Calculated properties

According to DFT (r2SCAN), a-(SnO2)0.621(Ga2O3)0.262(In2O3)0.117 (remark: a learned potential made the glass) has a total dielectric constant (electronic + ionic) of 13.099.
At the DFT (r2SCAN) level, a-(SiO2)0.765(Y2O3)0.235 (remark: a learned potential made the glass) shows a total dielectric constant (electronic + ionic) of 8.674.
According to DFT (r2SCAN), a-(Al2O3)0.6(BaO)0.32(SiO2)0.08 (remark: a learned potential made the glass) has a total dielectric constant (electronic + ionic) of 9.347.
At the DFT (r2SCAN) level, a-Si64H36 (1.839 g/cm3) (remark: a learned potential made the glass) shows a total dielectric constant (electronic + ionic) of 9.117.
At the DFT (r2SCAN) level, a-Si40N30C19H11 (2.540 g/cm3) (remark: a learned potential made the glass) shows a total dielectric constant (electronic + ionic) of 8.792.
According to r²SCAN+rVV10, a-Ge8Te20Se72 (at.%) (remark: a learned potential made the glass) has a static dielectric constant (electronic + ionic) of 17.8.
At the DFT (r2SCAN) level, amorphous Al62La38 oxide (remark: a learned potential made the glass) shows a total dielectric constant (electronic + ionic) of 14.244.
At the DFT (r2SCAN) level, amorphous Ge24Te57Se19 (remark: a learned potential made the glass) shows a total dielectric constant (electronic + ionic) of 20.387.
At the DFT (r2SCAN) level, a-(SiO2)0.621(B2O3)0.242(GeO2)0.137 (remark: a learned potential made the glass) shows a total dielectric constant (electronic + ionic) of 3.997.
According to DFT (r2SCAN), a-Si0.64Al0.21B0.15O0.781N0.693 (remark: a learned potential made the glass) has a total dielectric constant (electronic + ionic) of 6.096.
At the DFT (r2SCAN) level, a-(Ta2O5)0.509(Nb2O5)0.246(HfO2)0.246 (remark: a learned potential made the glass) shows a total dielectric constant (electronic + ionic) of 18.917.
At the DFT (r2SCAN) level, a-(ZrO2)0.475(TiO2)0.265(Sc2O3)0.105(HfO2)0.155 (remark: a learned potential made the glass) shows a total dielectric constant (electronic + ionic) of 25.186.
At the DFT (r2SCAN) level, a-Al0.37Ca0.32B0.31O1.204N0.091 (remark: a learned potential made the glass) shows a total dielectric constant (electronic + ionic) of 8.853.
According to DFT (r2SCAN), a-(TiO2)0.49(ZrO2)0.37(HfO2)0.14 (remark: a learned potential made the glass) has a total dielectric constant (electronic + ionic) of 26.668.
According to DFT (r2SCAN), a-Si0.84B0.16O0.364N1.037 (remark: a learned potential made the glass) has a total dielectric constant (electronic + ionic) of 7.070.
At the DFT (r2SCAN) level, a-(In2O3)0.408(SnO2)0.394(MgO)0.197 (remark: a learned potential made the glass) shows a total dielectric constant (electronic + ionic) of 16.319.
According to DFT (r2SCAN), a-Al0.59Hf0.41O1.283N0.282 (remark: a learned potential made the glass) has a total dielectric constant (electronic + ionic) of 13.792.
According to DFT (r2SCAN), a-Hf0.58Al0.42O0.84N0.633 (remark: a learned potential made the glass) has a total dielectric constant (electronic + ionic) of 18.228.
According to DFT (r2SCAN), a-(Al2O3)0.299(HfO2)0.416(MgO)0.286 (remark: a learned potential made the glass) has a total dielectric constant (electronic + ionic) of 11.602.
At the DFT (r2SCAN) level, a-(HfO2)0.563(Ta2O5)0.198(SiO2)0.24 (remark: a learned potential made the glass) shows a total dielectric constant (electronic + ionic) of 13.996.
At the DFT (r2SCAN) level, a-(HfO2)0.64(ZrO2)0.217(Ta2O5)0.091(Al2O3)0.051 (remark: a learned potential made the glass) shows a total dielectric constant (electronic + ionic) of 20.250.
According to DFT (r2SCAN), a-(Al2O3)0.458(B2O3)0.208(SiO2)0.333 (remark: a learned potential made the glass) has a total dielectric constant (electronic + ionic) of 5.845.
According to DFT (r2SCAN), a-(Al2O3)0.8(Na2O)0.2 (remark: a learned potential made the glass) has a total dielectric constant (electronic + ionic) of 8.316.
According to DFT (r2SCAN), amorphous HfO₂-SiO₂-Al₂O₃-ZrO₂ (28.6 mol% SiO₂, 5.8 mol% Al₂O₃ and 5.3 mol% ZrO₂, balance HfO₂) (remark: a learned potential made the glass) has a total dielectric constant (electronic + ionic) of 11.774.
At the DFT (r2SCAN) level, a-(Al2O3)0.366(La2O3)0.26(HfO2)0.374 (remark: a learned potential made the glass) shows a total dielectric constant (electronic + ionic) of 15.492.
At the DFT (r2SCAN) level, amorphous Zn37In35Si28 oxide (remark: a learned potential made the glass) shows a total dielectric constant (electronic + ionic) of 10.907.
According to DFT (r2SCAN), amorphous Si87Ge7Al6 oxide (remark: a learned potential made the glass) has a total dielectric constant (electronic + ionic) of 3.770.
According to DFT (r2SCAN), a-(In2O3)0.538(WO3)0.246(ZnO)0.215 (remark: a learned potential made the glass) has a total dielectric constant (electronic + ionic) of 17.028.
According to DFT (r2SCAN), amorphous Ti86Te14 oxide (remark: a learned potential made the glass) has a total dielectric constant (electronic + ionic) of 27.747.
At the DFT (r2SCAN) level, a-(Al2O3)0.227(HfO2)0.438(La2O3)0.211(Y2O3)0.125 (remark: a learned potential made the glass) shows a total dielectric constant (electronic + ionic) of 17.472.
At the r²SCAN+rVV10 level, a-As11Te28Se61 (at.%) (remark: a learned potential made the glass) shows a static dielectric constant (electronic + ionic) of 22.6.
At the DFT (r2SCAN) level, a-(In2O3)0.364(MgO)0.364(Ga2O3)0.152(ZnO)0.121 (remark: a learned potential made the glass) shows a total dielectric constant (electronic + ionic) of 14.235.